DFT results

a-SiO2 with a surface OH coverage of 4.1 per nm², reaction O-H* + Ru(acac)2(CO)2 → O-Ru(acac)(CO)2* + Hacac (Ru(acac)2(CO)2 = bis(acetylacetonato)dicarbonylruthenium) at a full inhibitor layer of (dimethylamino)trimethylsilane (bound by SiMe3(NMe2) + H* → SiC3H9* + C2H7N; 2.8 per nm²), surface cell area 1.45 nm² by optB88-vdW//r2SCAN+rVV10 (remark: not checked against measurements; from a constrained structure, not a true saddle; one patch of a glass that a learned potential made; the slab has a lower form) => transition-state energy referenced to the reactants at infinite separation 2.94 eV, E_TS − E_IS, with the adsorbed state as initial state (IS) 4.10 eV, ΔE‡ shift of the TS level by the inhibitor (inhibited − uninhibited, best site on each) 3.46 eV
bare Ru(0001), reaction [S]* + HfCp(NMe2)3 → NMe2* + [S]Hf(C5H5)(NMe2)2* (HfCp(NMe2)3 = (cyclopentadienyl)tris(dimethylamido)hafnium) at a full inhibitor layer of benzenethiol (bound by PhSH → C6H5* + S* + ½ H2; 1.9 per nm²), 1.57 nm² cell by r2SCAN+rVV10 (remark: not checked against measurements; from a constrained structure, not a true saddle) => transition-state energy referenced to the reactants at infinite separation 0.98 eV, E_TS − E_IS, with the adsorbed state as initial state (IS) 1.94 eV
clean (110) facet of W, reaction Hf(OtBu)4 → C16H35HfO4* + H* (by C-H scission; Hf(OtBu)4 = tetrakis(tert-butoxo)hafnium) at a full inhibitor layer of butanal (bound by butanal → C4H7O* + ½ H2; 4.0 per nm²), less one molecule per cell,, surface cell area 1.48 nm² by rev-vdW-DF2//r2SCAN+rVV10 (remark: not checked against measurements) => transition-state energy referenced to the reactants at infinite separation 0.13 eV, E_TS − E_IS, with the adsorbed state as initial state (IS) 1.08 eV, ΔE‡ shift of the TS level by the inhibitor (inhibited − uninhibited, best site on each) 2.36 eV, reaction energy before product desorption, relative to the separated reactants -0.71 eV
amorphous Si3N4 with 4.3 NH2 and 4.3 NH per nm², reaction N-[C4H8O]* + Hf(NEtMe)4 → N-Hf(NEtMe)3* + [C4H8O]NEtMe* (Hf(NEtMe)4 = tetrakis(ethylmethylamido)hafnium) at a full inhibitor layer of butanal (bound by butanal → C4H8O*; 0.9 per nm²), 1.16 nm² cell by rev-vdW-DF2//r2SCAN+rVV10 (remark: not checked against measurements; an unconfirmed saddle; its edge-sharing tetrahedra may be unusually reactive; one patch of a glass that a learned potential made; the slab has a lower form) => transition-state energy referenced to the reactants at infinite separation 1.45 eV